Computed values

| Compound | System | Method | Remark | EB(In 3d) − ⟨EB(In 3d, defect-free film)⟩ [eV] |
|---|---|---|---|---|
| amorphous InGaZnO4 (a-InGaZnO4) | In atom (with a share of the trapped electrons; neighbours O at 2.17, 2.21, 2.25 and 2.27 Å; nearest metal Ga at 2.74 Å; 1.7 Å from the defect) at an O vacancy (charge 0; the missing O was bonded to 1 In, 1 Ga and 2 Zn; nearest metals In at 1.7 Å, Ga at 1.7 Å, Zn at 2.4 Å, Zn at 2.8 Å and In at 3.6 Å) | LAK ΔSCF on r²SCAN geometries | not checked against measurements; a learned potential made the glass | -0.09 |